Q: What does harmonic transition-state theory on RPBE//rev-vdW-DF2 give for SiH₄* → SiH₃* + H* on CoSi₂(111), Si-terminated, 1.8 PF₃ nm⁻² precoverage (simulation cell of 1.12 nm² in the surface plane)?
A: The log10(k_rev/s⁻¹) at 300 °C, per site at unit coverages is 2.6 and the log10 of the reactive uptake coefficient at 300 °C, excluding site blocking by the layer is -8.0.

Task: estimate the harmonic transition-state theory on RPBE//rev-vdW-DF2 result for the reaction Hf(NH2)Cp2Cl2* → HfCp2(NH)Cl2* + H* on Hf/N-terminated HfN(100).
Answer: log10(k_rev/s⁻¹) at 300 °C, per site at unit coverages -1.3

Task: estimate the harmonic transition-state theory on optB88-vdW//rev-vdW-DF2 result for the reaction Si2H6* → SiH3SiH2* + H* on Ni-terminated δ-Ni2Si(100) (axes b < a < c) precovered with 5.7 Cl per nm² (1.05 nm² cell) (remark: the same calculation in rev-vdW-DF2 missed its lab check on clean surfaces' barriers; the layer rearranges into a higher form than its reference, and a lower one may exist; an adsorbate has partly split; the barrier may be too high, as the path starts above the reactants' lowest state; the saddle has no imaginary mode on a rigid slab).
Answer: log10(k_rev/s⁻¹) at 300 °C, per site at unit coverages 4.5

Task: estimate the harmonic transition-state theory on optB88-vdW//rev-vdW-DF2 result for the cleavage reaction N₂H₄(a) → 2 NH₂(a) on the NH-covered Ir(211) facet (9.1 NH per square nanometre) (simulation cell of 1.09 nm² in the surface plane) (remark: the same calculation in rev-vdW-DF2 missed its lab check on clean surfaces' barriers; the layer rearranges into a higher form than its reference, and a lower one may exist; the barrier may be too high, as the path starts above the reactants' lowest state; the saddle has no imaginary mode on a rigid slab; the barrier may be too low, as DFT didn't follow the whole path).
Answer: log10(k_rev/s⁻¹) at 300 °C, per site at unit coverages -2.9